## rhombohedral BiVCl6 [R-3, rhombohedral], +1% strain applied along the [0001] axis
HSEsol results
net magnetic moment μ: 0.25 Bohr magnetons per atom

## tetragonal Ba2CaRuSe6 [I4/m, tetragonal], (001) in-plane biaxial strain of +1.2%
HSE06 results
net magnetic moment μ: 0.00 Bohr magnetons per atom

## trigonal Cr3NbHf2N6 [P3m1, trigonal], pressurized to 2.5 GPa
HSEsol results
net magnetic moment μ: 0.61 Bohr magnetons per atom

## monoclinic Sc2Fe2CoAl [C2/m, monoclinic], (100) in-plane biaxial strain of -2%
PBEsol results
net magnetic moment μ: 0.53 Bohr magnetons per atom

## tetragonal RuCoSi [P4/nmm, tetragonal]
r2SCAN results
net magnetic moment μ: 0.52 Bohr magnetons per atom

## trigonal Nb3Mn5Co3Zn [P3m1, trigonal]
OFR2 results
net magnetic moment μ: 0.16 Bohr magnetons per atom

## PtCo4 [I4/m]
LDA results
net magnetic moment μ: 1.40 Bohr magnetons per atom

## K3MnO4 [I-42m]
TPSS results
net magnetic moment μ: 0.25 Bohr magnetons per atom

## AlCo5Ni4 [P3m1]
r2SCAN results
net magnetic moment μ: 1.13 Bohr magnetons per atom

## orthorhombic BaCeGe2 [Cmcm, orthorhombic]
HSE06 results
net magnetic moment μ: 0.42 Bohr magnetons per atom

## orthorhombic FeCoNi6 [Cmcm, orthorhombic], (010) in-plane biaxial strain of +1%
PBEsol results
net magnetic moment μ: 1.05 Bohr magnetons per atom

## orthorhombic PbCuPt2O6 [Cmmm, orthorhombic], in the PbPdPt2O6 lattice
r2SCAN results
net magnetic moment μ: 0.07 Bohr magnetons per atom

## Yb2NiPdSb2 [P-4m2]
HSEsol results
remark: doubtful: the run may have ended in a false, metastable or unconverged electronic or spin state
net magnetic moment μ: 0.05 Bohr magnetons per atom

## tetragonal Fe2Rh5Pd [I4/mmm, tetragonal]
BEEF-vdW results
net magnetic moment μ: 0.00 Bohr magnetons per atom

## triclinic C30H15IN9 [P1, triclinic], pressurized to 4 GPa
PBEsol+D3(BJ) results
net magnetic moment μ: 0.00 Bohr magnetons per atom

## MgV4Co5 [P4/mmm]
MS0 results
net magnetic moment μ: 0.73 Bohr magnetons per atom

## CaFe5 [P6/mmm]
LDA (VWN) results
net magnetic moment μ: 1.85 Bohr magnetons per atom

## tetragonal RaCr2Bi2 [I4/mmm, tetragonal], (110) in-plane biaxial strain of -1%
HSE06 results
net magnetic moment μ: 0.00 Bohr magnetons per atom

## Fe3C [R-3c], spins parallel
LDA results
net magnetic moment μ: 1.24 Bohr magnetons per atom
experiment: Fe3C (cementite, Pnma): saturation moment per atom 1.2 μB (291 K, average per Fe atom at 18 C)

## tetragonal Pt5Ni2 [I4/mmm, tetragonal], +1.5% strain applied along the [110] axis
HSE06 results
remark: doubtful: the cells may be in different spin or electronic states, so their differences needn't come from the stated change
net magnetic moment μ: 0.57 Bohr magnetons per atom

## L12 Fe3Ga, +2% strain applied along the [110] axis
optB88-vdW+SOC results
net magnetic moment μ: 1.72 Bohr magnetons per atom

## hexagonal CaCo5 [P6/mmm, hexagonal]
r2SCAN results
remark: doubtful: the cells may be in different spin or electronic states, so their differences needn't come from the stated change
net magnetic moment μ: 1.41 Bohr magnetons per atom

## W2VSe6 [C2/m]
r2SCAN+rVV10 results
net magnetic moment μ: 0.10 Bohr magnetons per atom

## rhombohedral CoHfF6 [R-3, rhombohedral]
PBEsol+SOC results
net magnetic moment μ: 0.37 Bohr magnetons per atom